First-principles data

SnPbSi3Ge5 in Cm by DFT (r2SCAN) → cell volume per atom 24 Å^3/atom
Ti6AlInN2 in P4/mmm, No. 123 by DFT (PBE) → cell volume per atom 14 Å^3/atom
TiNiAl4 in Amm2 by MEAM (force field) → cell volume per atom 15 Å^3/atom
TiTaSi2 in R-3m by DFT (PBE) → cell volume per atom 17 Å^3/atom